DFT results

formula, symmetry, system, functional, remark, result
tetragonal Mo1 Si2, I4/mmm, "Cl_i migration, Cl kicks out Si and occupies its site during migration, slowest axis ∥ [001]", r2SCAN + harmonic transition-state theory, "not checked against measurements; one saddle of the network is mostly a move of host atoms, with an assumed prefactor; most of the impurity would be trapped at vacancies, so a measured diffusivity would be lower", "base-10 logarithm of the diffusivity D (m²/s) at 100 °C -26.6; base-10 logarithm of the diffusivity D (m²/s) at 400 °C -17.2; base-10 logarithm of the diffusivity D (m²/s) at 800 °C -13.0; effective activation energy of diffusivity, −kB d(ln D)/d(1/T), at 400 °C 1.55 eV; log₁₀[D₀/(m² s⁻¹)] at 400 °C -5.6"
cubic Fe, Im-3m, "Cl_i migration, FM", r2SCAN + harmonic transition-state theory on rescaled RPBE geometries and vibrations, "not checked against measurements; the small cell strains the interstitial, raising its energy; the small cell strains the saddle, raising its energy; this functional tends to overestimate metals' moments; most of the impurity would be trapped at vacancies, so a measured diffusivity would be lower", "base-10 logarithm of the diffusivity D (m²/s) at 100 °C -12.8; base-10 logarithm of the diffusivity D (m²/s) at 400 °C -10.3; base-10 logarithm of the diffusivity D (m²/s) at 800 °C -9.1; effective activation energy of diffusivity, −kB d(ln D)/d(1/T), at 400 °C 0.43 eV; log₁₀[D₀/(m² s⁻¹)] at 400 °C -7.1"
trigonal Al3 Ni2, P-3m1, "I_i migration, in its stable configuration I displaces Al and occupies its site, along [001], where diffusion is fastest", PBEsol + harmonic transition-state theory on rescaled r2SCAN geometries and vibrations, "not checked against measurements; the lowest interstitial has a host atom off its site, which may take a high barrier to reach; in the undisturbed crystal it would dissolve less, bind to vacancies much more strongly and perhaps move faster; one saddle of the network is mostly a move of host atoms, with an assumed prefactor; most of the impurity would be trapped at vacancies, so a measured diffusivity would be lower; reaching this path from the most stable site may cost more", "base-10 logarithm of the diffusivity D (m²/s) at 100 °C -23.4; base-10 logarithm of the diffusivity D (m²/s) at 400 °C -16.2; base-10 logarithm of the diffusivity D (m²/s) at 800 °C -12.9; effective activation energy of diffusivity, −kB d(ln D)/d(1/T), at 400 °C 1.18 eV; log₁₀[D₀/(m² s⁻¹)] at 400 °C -7.4"
Nb4N3, I4/mmm, "F migration by the interstitial mechanism, at rest F takes a site of N and pushes that atom out, in the slowest direction, nearly isotropic", r2SCAN+rVV10 + harmonic transition-state theory on rescaled r2SCAN geometries and vibrations, "not checked against measurements; the lowest interstitial has a host atom off its site, which may take a high barrier to reach; most of the impurity would be trapped at vacancies, so a measured diffusivity would be lower", "base-10 logarithm of the diffusivity D (m²/s) at 100 °C -50.0; base-10 logarithm of the diffusivity D (m²/s) at 400 °C -30.6; base-10 logarithm of the diffusivity D (m²/s) at 800 °C -21.6; effective activation energy of diffusivity, −kB d(ln D)/d(1/T), at 400 °C 3.22 eV; log₁₀[D₀/(m² s⁻¹)] at 400 °C -6.5"
hexagonal Hf, P63/mmc, "B_i migration, slowest axis ∥ [001]", RPBE + harmonic transition-state theory on rescaled r2SCAN geometries and vibrations, the same calculation in r2SCAN missed its lab check on diffusivities, "base-10 logarithm of the diffusivity D (m²/s) at 100 °C -34.4; base-10 logarithm of the diffusivity D (m²/s) at 400 °C -21.6; base-10 logarithm of the diffusivity D (m²/s) at 800 °C -15.7; effective activation energy of diffusivity, −kB d(ln D)/d(1/T), at 400 °C 2.12 eV; log₁₀[D₀/(m² s⁻¹)] at 400 °C -5.7"
Ta2C, P-3m1, "B migration by the interstitial mechanism, in the fastest direction, within the (001) plane", RPBE + harmonic transition-state theory on rescaled r2SCAN geometries and vibrations, "not checked against measurements; one saddle of the network is mostly a move of host atoms, with an assumed prefactor; a lower path may have been missed", "base-10 logarithm of the diffusivity D (m²/s) at 100 °C -54.6; base-10 logarithm of the diffusivity D (m²/s) at 400 °C -32.8; base-10 logarithm of the diffusivity D (m²/s) at 800 °C -22.7; effective activation energy of diffusivity, −kB d(ln D)/d(1/T), at 400 °C 3.61 eV; log₁₀[D₀/(m² s⁻¹)] at 400 °C -5.8"
trigonal N1 V2, P-31m, "O_i migration, slowest axis ∥ [001]", RPBE + harmonic transition-state theory on rescaled r2SCAN geometries and vibrations, "not checked against measurements; one saddle of the network is mostly a move of host atoms, with an assumed prefactor", "base-10 logarithm of the diffusivity D (m²/s) at 100 °C -39.4; base-10 logarithm of the diffusivity D (m²/s) at 400 °C -24.7; base-10 logarithm of the diffusivity D (m²/s) at 800 °C -17.9; effective activation energy of diffusivity, −kB d(ln D)/d(1/T), at 400 °C 2.44 eV; log₁₀[D₀/(m² s⁻¹)] at 400 °C -6.5"
additional O atom in a-Hf41Si11N48, -, "over-barrier hopping only, averaged over simulation cells", PBEsol + harmonic transition-state theory on rescaled r2SCAN geometries and vibrations, "not checked against measurements; an unconverged hop may be higher; the glass itself settled at a saddle, which makes this unsure; a most stable site has a host atom moved to another place, and a lower one may have been missed; for H in metallic glasses such barriers are mostly above the measured ones; a learned potential made the glass; may be off by several orders of magnitude", decimal logarithm of diffusivity D in m²·s⁻¹ at T = 25 °C -49.3; decimal logarithm of diffusivity D in m²·s⁻¹ at T = 100 °C -40.7; decimal logarithm of diffusivity D in m²·s⁻¹ at T = 400 °C -25.5
cubic Hf1 N1, Fm-3m, "I_i migration, resting state: I_N + kicked-out N", r2SCAN+rVV10 + harmonic transition-state theory on rescaled r2SCAN geometries and vibrations, "not checked against measurements; the lowest interstitial has a host atom off its site, which may take a high barrier to reach; the small cell strains the interstitial, raising its energy; the small cell strains the saddle, raising its energy; a lower path may have been missed; most of the impurity would be trapped at vacancies, so a measured diffusivity would be lower; reaching this path from the most stable site may cost more", "base-10 logarithm of the diffusivity D (m²/s) at 100 °C -55.6; base-10 logarithm of the diffusivity D (m²/s) at 400 °C -34.0; base-10 logarithm of the diffusivity D (m²/s) at 800 °C -24.0; effective activation energy of diffusivity, −kB d(ln D)/d(1/T), at 400 °C 3.59 eV; log₁₀[D₀/(m² s⁻¹)] at 400 °C -7.1"
orthorhombic Rh1 Si1, Pnma, "S_i migration, S kicks out Si and occupies its site during migration, slowest axis ∥ [100]", RPBE + harmonic transition-state theory on rescaled r2SCAN geometries and vibrations, "not checked against measurements; most of the impurity would be trapped at vacancies, so a measured diffusivity would be lower", "base-10 logarithm of the diffusivity D (m²/s) at 100 °C -22.1; base-10 logarithm of the diffusivity D (m²/s) at 400 °C -14.9; base-10 logarithm of the diffusivity D (m²/s) at 800 °C -11.6; effective activation energy of diffusivity, −kB d(ln D)/d(1/T), at 400 °C 1.18 eV; log₁₀[D₀/(m² s⁻¹)] at 400 °C -6.1"
an extra O atom in amorphous Zr41Si11N48, -, "mean over cells, no tunneling", r2SCAN + harmonic transition-state theory, "not checked against measurements; a most stable site has a host atom moved to another place, and a lower one may have been missed; the glass itself settled at a site, which makes this unsure; leaves out a cell with no converged saddle; for H in metallic glasses such barriers are mostly above the measured ones; a learned potential made the glass; may be off by several orders of magnitude", decimal logarithm of diffusivity D in m²·s⁻¹ at T = 25 °C -50.7; decimal logarithm of diffusivity D in m²·s⁻¹ at T = 100 °C -41.8; decimal logarithm of diffusivity D in m²·s⁻¹ at T = 400 °C -26.1
hexagonal N1 Ta1, P-6m2, "I_i migration, I replacing N at rest, the N atom expelled, D along [001] (slowest direction)", r2SCAN + harmonic transition-state theory, "not checked against measurements; the small cell strains the interstitial, raising its energy; the small cell strains the saddle, raising its energy; one saddle of the network is mostly a move of host atoms, with an assumed prefactor; a lower path may have been missed; most of the impurity would be trapped at vacancies, so a measured diffusivity would be lower", "base-10 logarithm of the diffusivity D (m²/s) at 100 °C -103.6; base-10 logarithm of the diffusivity D (m²/s) at 400 °C -60.6; base-10 logarithm of the diffusivity D (m²/s) at 800 °C -40.6; effective activation energy of diffusivity, −kB d(ln D)/d(1/T), at 400 °C 7.15 eV; log₁₀[D₀/(m² s⁻¹)] at 400 °C -7.1"